Calculations on NH2 adsorbed on α-cristobalite SiO2(101) with 2.4 –OSi(CH3)3 and 2.4 –OH per nm² (coverage 0.61 per nm², intact) with r²SCAN+rVV10 (remark: not checked against measurements; one of several forms of this termination; at best metastable, as a reacted form is lower in r2SCAN+rVV10) yield an energy of adsorption, negative when adsorption is favorable of -0.64 eV.

Calculations on the TiCl4/α-Al2O3(0001) adsorption system, fluorinated surface with 15.3 bridging fluorine atoms/nm² (coverage 0.73 per nm², intact) with r²SCAN+rVV10 (remark: not checked against measurements) yield an energy of adsorption, negative when adsorption is favorable of -0.34 eV.